SrMoF6 (R-3) / PET-OMat-S (machine-learned potential) / B0: 47 GPa
InPt2Si2 (C2/m) / PET-OMAD-S (machine-learned potential) / B0: 144 GPa
CsGaSbH (P3m1) / DFT (PBEsol) / B0: 27 GPa
TiCu3 (P4/mmm) / PET-OMat-S (machine-learned potential) / B0: 123 GPa
Ba2TiPbO6 (Fm-3m) / DFT (PBEsol) / B0: 148 GPa
Sn2PbSi5 (Cm) / DFT (PBEsol) / B0: 63 GPa
BaSr5O6 (P-62m) / MACE-MPA-0 (machine-learned potential) / B0: 73 GPa
Ta4GaSiN2 (P-6m2) / DFT (PBEsol) / B0: 242 GPa